Simulation summary

| Compound | Functional | Remark | SD over sites of the (0/-2) CTL above the VBM [eV] |
|---|---|---|---|
| interstitial O in a non-crystalline In-Ga-Zn mixed oxide (In:Ga:Zn = 1:4:1 by moles of metal) | hybrid DFT (HSE06) | a learned potential made the glass; not checked against measurements, and a related check on crystals missed | 0.30 |